Compound & Symmetry & Case & Functional & Remark & Result \\
\hline
HfSn$_{3}$Se$_{8}$ & No. 221 & at 8 GPa & DFT (PBE) & - & near-Fermi-level density of states (DOS, window half-width ≈ 0.4 eV) 0.656 states/eV per atom \\
HfTa$_{2}$C$_{3}$ & No. 164 & - & rSCAN & - & near-Fermi-level density of states (DOS, window half-width ≈ 0.4 eV) 0.269 states/eV per atom \\
PtHgIn & No. 160 & - & DFT (PBEsol) & - & near-Fermi-level density of states (DOS, window half-width ≈ 0.4 eV) 0.403 states/eV per atom; E − E(P3m1 order, 67% unlike pairs) -10.15 meV per atom \\
Li$_{2}$Fe$_{2}$PAs & No. 99 & no spin & DFT (PBE) & - & near-Fermi-level density of states (DOS, window half-width ≈ 0.4 eV) 0.555 states/eV per atom; ΔE relative to the FM-initialized calculation 0.51 meV per Fe atom \\
Mo3ReS8 & Imm2 & +2% biaxial strain in the (001) plane, other dimensions held & PBE+D3(BJ) & - & near-Fermi-level density of states (DOS, window half-width ≈ 0.4 eV) 0.259 states/eV per atom; E$_{strained}$ − E$_{unstrained}$ 5.108 meV per atom; average in-plane stress (tensile positive) 2.391 GPa \\
ZrTi$_{2}$N$_{3}$ & No. 12 & +1.2% biaxial strain in the (010) plane & r2SCAN meta-GGA & - & near-Fermi-level density of states (DOS, window half-width ≈ 0.4 eV) 0.399 states/eV per atom; E$_{strained}$ − E$_{unstrained}$ 4.841 meV per atom; average in-plane stress (tensile positive) 6.307 GPa \\
NiMn & No. 123 & - & revPBE & - & near-Fermi-level density of states (DOS, window half-width ≈ 0.4 eV) 0.907 states/eV per atom; maximum spin magnetic moment on a single atom 2.780 μ_B \\
NbW$_{3}$S$_{8}$ & No. 187 & -1% uniaxial strain along [0001] & PBE+D3(BJ) & - & near-Fermi-level density of states (DOS, window half-width ≈ 0.4 eV) 0.187 states/eV per atom; E$_{strained}$ − E$_{unstrained}$ 0.500 meV per atom; uniaxial stress (tension positive) -0.732 GPa \\
ZnNi2O4 & Fd-3m & -2% biaxial strain in the (111) plane & DFT (PBEsol) & - & near-Fermi-level density of states (DOS, window half-width ≈ 0.4 eV) 0.528 states/eV per atom; spin polarization P close to the Fermi level 79.05 %; maximum spin magnetic moment on a single atom 0.802 μ_B; E$_{strained}$ − E$_{unstrained}$ 7.651 meV per atom; average in-plane stress (tensile positive) -6.104 GPa \\
IrFe & R-3m & - & DFT (PBE) & - & near-Fermi-level density of states (DOS, window half-width ≈ 0.4 eV) 0.905 states/eV per atom; maximum spin magnetic moment on a single atom 2.739 μ_B \\
Pb$_{11}$Si & No. 1 & - & DFT (PBEsol) & doubtful & near-Fermi-level density of states (DOS, window half-width ≈ 0.4 eV) 0.427 states/eV per atom \\
Zr$_{2}$WSiO$_{8}$ & No. 160 & +0.75% uniaxial strain along [0001] & DFT (PBEsol) & doubtful: the average over energy may be far from the value at the Fermi level itself, and can even change the other way & near-Fermi-level density of states (DOS, window half-width ≈ 0.4 eV) 0.345 states/eV per atom \\
In3Al3N5P & P3m1 & +1.6% biaxial strain in the (0001) plane & DFT-LDA & - & near-Fermi-level density of states (DOS, window half-width ≈ 0.4 eV) 0.093 states/eV per atom \\
W$_{2}$MoReS$_{8}$ & No. 156 & - & PBE+D3(BJ) & - & near-Fermi-level density of states (DOS, window half-width ≈ 0.4 eV) 0.250 states/eV per atom \\
WSnMo$_{2}$S$_{8}$ & No. 187 & - & DFT-LDA & - & near-Fermi-level density of states (DOS, window half-width ≈ 0.4 eV) 0.100 states/eV per atom \\
VPt$_{3}$Se$_{8}$ & No. 164 & +2% uniaxial strain along [1-100], other dimensions held & DFT (PBE) & - & near-Fermi-level density of states (DOS, window half-width ≈ 0.4 eV) 0.386 states/eV per atom; spin polarization P close to the Fermi level 44.36 %; maximum spin magnetic moment on a single atom 2.090 μ_B \\
TaNb3O8 & P2/m & - & PW91 & - & near-Fermi-level density of states (DOS, window half-width ≈ 0.4 eV) 0.446 states/eV per atom \\
Hg$_{2}$Sb$_{2}$Te$_{5}$ & No. 156 & P3m1 order with 29% unlike pairs & DFT-LDA & - & near-Fermi-level density of states (DOS, window half-width ≈ 0.4 eV) 0.431 states/eV per atom \\
Pt$_{5}$SSe$_{5}$Te$_{4}$ & No. 156 & -3% biaxial strain in the (0001) plane, other dimensions held & PBE+D3(BJ) & - & near-Fermi-level density of states (DOS, window half-width ≈ 0.4 eV) 0.337 states/eV per atom; E$_{strained}$ − E$_{unstrained}$ 30.34 meV per atom; average in-plane stress (tensile positive) -8.101 GPa \\
MoNb$_{5}$N$_{6}$ & No. 65 & - & SCAN & - & near-Fermi-level density of states (DOS, window half-width ≈ 0.4 eV) 0.499 states/eV per atom \\
MgZn2-type TiZn$_{2}$ & - & +3% biaxial strain in the (0001) plane, other dimensions held & DFT (PBEsol) & doubtful & near-Fermi-level density of states (DOS, window half-width ≈ 0.4 eV) 1.129 states/eV per atom \\
Sc$_{2}$Ge$_{3}$Te$_{6}$ & No. 160 & +2% biaxial strain in the (0001) plane, other dimensions held & rev-vdW-DF2 & - & near-Fermi-level density of states (DOS, window half-width ≈ 0.4 eV) 0.256 states/eV per atom; E$_{strained}$ − E$_{unstrained}$ 6.350 meV per atom; average in-plane stress (tensile positive) 1.757 GPa \\
CaMn$_{4}$O$_{8}$ & No. 166 & +1% biaxial strain in the (0001) plane & DFT (PBEsol) & - & near-Fermi-level density of states (DOS, window half-width ≈ 0.4 eV) 0.410 states/eV per atom; spin polarization P close to the Fermi level -97.20 %; maximum spin magnetic moment on a single atom 2.131 μ_B; E$_{strained}$ − E$_{unstrained}$ 2.293 meV per atom; average in-plane stress (tensile positive) 3.101 GPa \\
Ti$_{3}$Nb$_{3}$Al$_{2}$C$_{4}$ & No. 164 & - & RPBE & - & near-Fermi-level density of states (DOS, window half-width ≈ 0.4 eV) 0.319 states/eV per atom \\